HSE06 gives Ga$_2$AlN$_2$P (Imm2, #44) (remark: doubtful: it includes the strain energy of another functional's geometry) a formation energy per atom of -0.53 eV per atom.